Calculated properties

AgCu2Zn3 (P4/mmm), (110) surface, 4.0 Å film
functional: WC
E_vac − E_F: 4.35 eV

NiCu2Al2, thin film exposing the (010) face, t_film ≈ 7 Å, surface ∥ parent {001}_tet, Sn replacing the outermost Al
functional: LDA
E_vac − E_F: 4.63 eV

(10-10) MgCuSb surface (P6_3mc), film thickness 7.5 Å
functional: r2SCAN
E_vac − E_F: 4.20 eV

(100) CrPd8 surface (I4/mmm), film thickness 16.4 Å
functional: r2SCAN
remark: not the ground state
E_vac − E_F: 4.73 eV

ScNi2Ga (Fm-3m), (110) surface, 4.2 Å film
functional: HSE06
E_vac − E_F: 3.42 eV

(010) Zr3MoRu2Si3 surface (Amm2), film thickness 5.9 Å
functional: PBEsol
E_vac − E_F: 4.00 eV

(001) Rh2Ni3 surface (Immm), film thickness 12.8 Å
functional: SOGGA
E_vac − E_F: 4.79 eV

(110) Nb2CrMn surface (Fm-3m), film thickness 6.5 Å
functional: LDA
E_vac − E_F: 4.79 eV

Mn2ZrGe2, (100) film, about 8 Å thick (on the ordered crystal's own axes), with Ni for the outermost Mn
functional: HSE06
remark: doubtful
E_vac − E_F: 4.40 eV

(010) Ca6Zn5Ga surface (Cmmm), film thickness 15.3 Å
functional: r²SCAN+SOC
E_vac − E_F: 3.07 eV

(111) Hf3Si surface (Pm-3m), film thickness 4.9 Å
functional: r2SCAN
E_vac − E_F: 4.13 eV

Mg2Pd4AuBi (R-3m), (11-20) surface, 4.5 Å film
functional: AM05
E_vac − E_F: 3.97 eV